Simulation summary

We ran r²SCAN+rVV10 on a Pna2_1 BeSiN2 (010)/F-43m InSb (110) stack and found that its work per unit area to separate the interface into two free surfaces is 0.68 J/m^2, its shortest nearest-neighbour distance across the interface is 2.13 Å and its interfacial dipole is 0.70 eV. When a P-4m2 Ga2AsP (112) [zincblende (110)]/P-4m2 AlGaAs2 (112) [zincblende (110)] stack, fit 3 is calculated with r²SCAN+rVV10, the reversible work per unit area to separate the interface into two free surfaces is 1.86 J/m^2, the smallest atom-to-atom distance between the two slabs is 2.38 Å and the interfacial dipole is 0.06 eV. We ran r²SCAN+rVV10 on Au (111) bonded to MnP-structured NiGe (111) and found that its reversible work per unit area to separate the interface into two free surfaces is 2.06 J/m^2, its adhesion energy Wad (capped at twice the metal's surface energy) is 2.06 J/m^2, its Young contact angle θY is 47 deg and its interfacial distance is 2.10 Å. We ran r²SCAN+rVV10 on Fm-3m Pd(110) on Pnma Rb2ZnCl4(010) (remark: this method failed a lab check: work of separation) and found that its work per unit area to separate the interface into two free surfaces is 0.72 J/m^2.